Zr2NiGe2(10-1) (No. 12), non-spin-polarized by r2SCAN -> surface energy 1.92 J/m2